First-principles data

formula  space group  case  functional  remark  result
two-atom system of uncharged Al and Cd in free space  -  lowest electronic state found  scalar-relativistic r2SCAN  -  highest occupied molecular orbital energy at a separation of 1.1 Å -5.33 eV; highest occupied molecular orbital energy at a separation of 1.2 Å -5.09 eV; highest occupied molecular orbital energy at a separation of 1.3 Å -4.93 eV; highest occupied molecular orbital energy at a separation of 1.4 Å -4.80 eV; highest occupied molecular orbital energy at a separation of 1.5 Å -4.68 eV; highest occupied molecular orbital energy at a separation of 1.6 Å -4.53 eV
O_i in low-density a-InGaZnO$_4$ (ρ = 4.75 g/cm³)  -  at a site where it rests at charge 0 as a peroxide ion, with O bonded to Zn at 2.01 Å, In at 2.25 Å, and O bonded to Ga at 1.90 Å, In at 2.27 Å  DFT (r2SCAN)  a learned potential made the glass; not checked against measurements, and a related check on crystals missed; one site in one model  ε(0/2−) − E$_v$ 0.62 eV
CoSi$_2$(111) without adsorbates, its outer trilayer consisting of one Co plane between two Si planes  -  F atom (bonded to Si of the surface) of reacted BF3 (split into BF2 (on Co) and F (on Si)), coverage 0.91 per nm²  r2SCAN ΔSCF on r2SCAN+rVV10 geometries  not checked against measurements; other products may be lower  ΔBE(F 1s) vs. F bonded to B in BF$_3$(g) (adsorbate-free surface work function Φ added) -5.01 eV; initial-state component of the F 1s binding energy shift with respect to F bound to B in gaseous BF$_3$, vacuum-referenced by adding the adsorbate-free surface's work function -0.99 eV; final-state relaxation contribution to the F 1s chemical shift from fluorine bonded to boron in the free BF$_3$ molecule, vacuum-referenced by adding the adsorbate-free surface's work function -4.02 eV
amorphous In-Ga mixed oxide with a molar In-to-Ga ratio of 1:5  -  O atom (bonded to 2 In and 1 Ga; 3.04 Å from the defect) at interstitial H (charge -1; as H on metal; nearest metals Ga at 1.6 Å, Ga at 2.0 Å, Ga at 2.4 Å, In at 3.1 Å and Ga at 3.2 Å)  DFT (r2SCAN)  such values missed their lab check; a learned potential made the glass; usually not the lowest form at this charge  oxygen-17 quadrupolar coupling C_Q 5.14 MHz; asymmetry parameter η of the electric field gradient tensor 0.81
wurtzite GaN  P63mc  Si on Ga's site, charge +1, no free-carrier scattering, 1e20 defects/cm³, averaged over directions  PBEsol (partly with r2SCAN force constants) + T-matrix and Boltzmann transport  the same calculation in r2SCAN missed its lab check on dopants that give free carriers; the defect's scattering is probably a little low  phonon thermal conductivity at 200 K 249 W m⁻¹ K⁻¹; phonon thermal conductivity at 400 K 113 W m⁻¹ K⁻¹; phonon thermal conductivity at 600 K 74.6 W m⁻¹ K⁻¹
the gas-phase reaction SiMe3(OMe) + NH3 → SiMe2(NH2)(OMe) + CH4  -  -  PBE0-D3(BJ)  -  reaction enthalpy ΔH$_r$ at T = 298 K -62.9 kJ/mol; reaction entropy at 298 K and 1 bar -2 J/(mol K)
amorphous phase of HfSiO$_4$  -  reaction Hf-O + HCl → Hf-Cl + H-O of one molecule with one Hf-O bond, at one 2.11 Å bond picked as typical, with the attacked Hf bonded to 6 O, and the leaving O to 1 Si and 2 Hf at angles of 92° and 135° to the bond, at the transition state  r2SCAN+rVV10  a learned potential made the glass; the attacked bond doesn't fully break  Bader charge on the attacked Hf atom 2.68 e; Bader charge q(O) of the leaving atom -1.50 e; net Bader charge on the reacting molecule's Cl -0.33 e; net Bader charge on the transferring H 0.35 e
Si  Fd-3m  Pb on Si's site at the 90° Shockley partial, Burgers vector 1/6⟨112⟩, line along ⟨110⟩, glide plane (111), core structure: glide set, with the double-period reconstruction, one defect per 15.4 Å of line  DFT (r2SCAN)  this method missed its lab check  binding energy to the dislocation (positive = attractive) at a Fermi level 0.07 eV above the VBM 0.62 eV; binding energy to the dislocation (positive = attractive) at a Fermi level 0.59 eV above the VBM 0.62 eV
fluorinated ($\bar{1}$11) facet of m-ZrO$_2$ carrying 18.0 F per square nanometre  -  reaction Zr(OCH3)* + F* + Si(CH3)3(OCH3)(g) → Zr(OCH3)2* + SiF(CH3)3(g) at a top Zr atom (originally bonded to already come out onto the surface, 6.4 Å from its site, and has 6 F), in a rebuilt form of the surface, 1.33 nm² cell  r2SCAN+rVV10  not checked against measurements; includes a rearrangement of the surface; the surface has many rebuilt forms, and lower ones may exist; the surface is metastable, as it has a lower form  reaction energy ΔE for taking up the ligand -0.57 eV
the reaction Ir(acac)(CO)2* → Ir(acac)(CO)* + CO* on Si-terminated IrSi(011) (axes b < a < c)  -  acac: acetylacetonate  RPBE//rev-vdW-DF2  the saddle has no imaginary mode on a rigid slab  forward activation barrier from the adsorbed reactant 0.10 eV; transition-state level on the energy profile, with the gas-phase reactant as zero -0.57 eV
bare TiN(100)  -  RuO4 adsorbed on a full inhibitor layer of benzotriazole (bound by benzotriazole → C6H4N3* + ½ H2; 5.0 per nm²), 1.78 nm² cell, gas at 10 Pa  transition-state theory on r2SCAN+rVV10  not checked against measurements; it binds more strongly between the inhibitors; the adsorbed precursor is ionized, so this holds only at about one per cell; with estimated vibrations  log10(equilibrium coverage) of the molecularly adsorbed species at 250 °C, as a fraction of sites and with reactions neglected -4.6
gas-phase dissociation TiCpMe3 → TiMe3 + Cp  -  -  B2GP-PLYP-D3(BJ)//ωB97X-D3(BJ)  not checked against measurements  BDE(0 K) 4.03 eV